Simulation summary

compound, symmetry, system, theory, result
Zr5Ru3, "P4/mmm, #123", using the Ti5Ru3 cell parameters, HSE, "near-Fermi-level density of states (DOS, window half-width ≈ 0.2 eV) 0.435 states/eV per atom"
NbPtAg4, F-43m, on the lattice of NbPtCu4, HSE, "near-Fermi-level density of states (DOS, window half-width ≈ 0.2 eV) 0.454 states/eV per atom"
InAsO2, "R-3m, #166", -, optB86b-vdW, "near-Fermi-level density of states (DOS, window half-width ≈ 0.2 eV) 0.154 states/eV per atom; average Fermi velocity 10.44 10⁵ m/s"
SrRhSb, P63/mmc, -, r²SCAN, "near-Fermi-level density of states (DOS, window half-width ≈ 0.2 eV) 0.870 states/eV per atom; Drude plasma energy ħω_p averaged over directions 4.670 eV; in-plane Drude plasma frequency 5.491 eV; Drude plasma frequency for light polarized along c 2.264 eV; (ρλ)_avg over directions 13.27 10⁻¹⁶ Ω m²; basal-plane ρλ 10.17 10⁻¹⁶ Ω m²"
B20 NiSi, P213, -1.2% uniaxial strain along [111], r2SCAN+rVV10, "near-Fermi-level density of states (DOS, window half-width ≈ 0.2 eV) 0.307 states/eV per atom"
Nb2Ru, "P-3m1, #164", -, r2SCAN+D3(BJ), "near-Fermi-level density of states (DOS, window half-width ≈ 0.2 eV) 0.431 states/eV per atom"
SrMgPd2Zn2, "P-3m1, #164", -, OFR2, "near-Fermi-level density of states (DOS, window half-width ≈ 0.2 eV) 0.415 states/eV per atom"
FeSi2, "Fm-3m, #225", -1% (111) biaxial strain, HSE, "near-Fermi-level density of states (DOS, window half-width ≈ 0.2 eV) 0.619 states/eV per atom; average Fermi velocity 5.657 10⁵ m/s; ΔE vs. the undeformed cell -0.517 meV per atom; average in-plane stress (tensile positive) 0.197 GPa"